orthorhombic cyclooctasulfur oxide (S8O) (No. 29), (310) facet; r2SCAN+rVV10; specific surface energy 0.17 J m⁻²
Sc2AsSe (P63/mmc), (10-10) surface; DFT (r2SCAN); specific surface energy 0.90 J m⁻²
Bi3O3S (R-3), (11-23) surface; DFT (r2SCAN) (remark: perhaps lowered by a distortion); specific surface energy 0.26 J m⁻²
Rh2CdGe (P4/mmm), (110) surface; DFT (r2SCAN); specific surface energy 1.35 J m⁻²